formula	symmetry	case	theory	hole mass (harmonic mean over directions) [m_e]
triclinic TlInAl2Br8	P-1	nanosheet, 1L	rev-vdW-DF2	0.657